CoFe2Br8 [C2/m] was studied in r2SCAN+U+rVV10 shifted to the HSE06 gap, where its refractive index at 589 nm (along b) equals 2.04, its refractive index at 589 nm (at 15° from c) equals 2.24 and its refractive index at 589 nm (at 17° from a) equals 2.31.
In2CrF5 [C2/m] was studied in r2SCAN+U+rVV10 shifted to the HSE06 gap, where its refractive index at 589 nm (along b) equals 2.00, its refractive index at 589 nm (at 12° from c) equals 2.15 and its refractive index at 589 nm (at 22° from a) equals 2.29.